DFT results

## vanadium nitride (VN) (P-6m2, #187), solute Ta atoms, chemical potentials bounded by the elemental phases or spontaneous vacancy formation, competing compounds not considered
RPBE on r2SCAN geometries results
remark: the same calculation in r2SCAN missed its lab check
activation energy for V-vacancy-mediated diffusion at equilibrium under V-rich conditions, referenced to the most stable site: 6.50 eV
activation energy for V-vacancy-mediated diffusion at equilibrium under N-rich conditions, referenced to the most stable site: 4.55 eV